First-principles data

MoO2(HCl)(NH)Cl on Mo/N-terminated β-Mo2N(001) by rev-vdW-DF2 (remark: some starts fell apart, so it may be short-lived) -> shortest bond from adsorbate Mo to surface Mo 2.72 Å, shortest bond from adsorbate Cl to surface Mo 2.45 Å, shortest bond from adsorbate N to surface Mo 1.96 Å, shortest bond from adsorbate O to surface Mo 1.90 Å, longest Mo-Cl bond length within the adsorbate 2.81 Å, Cl-H bond length within the adsorbate 1.31 Å
adsorbed Mo[N(CH3)2]2 on the silicon-terminated (110) surface of Mo3Si by rev-vdW-DF2 -> shortest bond from adsorbate Mo to surface Mo 2.32 Å, shortest bond from adsorbate Mo to surface Si 2.62 Å, shortest bond from adsorbate N to surface Si 1.91 Å, Mo-N bond length within the adsorbate 2.19 Å, C-N bond length within the adsorbate 1.48 Å
MoF3 adsorbed on Mo(321) by rev-vdW-DF2 (remark: some starts fell apart, so it may be short-lived) -> shortest bond from adsorbate Mo to surface Mo 2.50 Å, shortest bond from adsorbate F to surface Mo 2.06 Å, longest Mo-F bond length within the adsorbate 2.23 Å